Simulation summary

hydroxylated monoclinic HfO2(-111), with 2.3 terminal OH and 2.3 bridging OH per nm², bis(ethylcyclopentadienyl)ruthenium adsorbed on a full inhibitor layer of aniline (bound by aniline + OH* → C6H6N* + H2O; 4.6 per nm²), less one molecule per cell,, 1.31 nm² cell; r²SCAN+rVV10; closest approach of the molecule's Ru to any inhibitor H atom 3.01 angstrom; z(Ru, precursor) − z(top heavy atom, undisturbed layer) 2.6 angstrom; q_Bader of the adsorbed molecule 0.00 e